Calculated properties

gas-phase reaction SiMeCl3 + HF → SiMeFCl2 + HCl
functional: ωB97M-V//PBE0-D3(BJ)
ΔH_rxn at 298 K: -49.8 kJ/mol
ΔG (298 K, 1 bar): -53 kJ/mol
ΔG (500 K, 1 bar): -55 kJ/mol
ΔG (700 K, 1 bar): -57 kJ/mol

gas-phase reaction Al(CH2CHCH2)(C2H5)2 → Al(C2H5)2 + CH2CHCH2
functional: r2SCAN-D4//PBE0-D3(BJ)
remark: not checked against measurements
ΔrH(298 K): 269.1 kJ/mol

the gas-phase ligand exchange Ga(CH3)3 + AlH3 → GaH(CH3)2 + AlH2(CH3)
functional: r2SCAN-D4//ωB97X-D3(BJ)
remark: not checked against measurements
ΔrH(298 K): -14.4 kJ/mol

the gas-phase reaction CH3CHCHCCH → CH3CCCCH + H2
functional: r2SCAN-D4//PBE0-D3(BJ)
remark: not checked against measurements
ΔrH(298 K): 159.8 kJ/mol